Simulation summary

At the PBEsol level, NaCl-type YSe shows a D_calc of 6.054 g/cc, a nearest-neighbor distance averaged over all atoms of 2.845 Å, a cell length a of 5.690 Å and a ⟨dNN⟩ (Se site, 6-fold coordination) of 2.845 Å. When YSe (Fm-3m) is measured, a = 5.71 Å (rock-salt).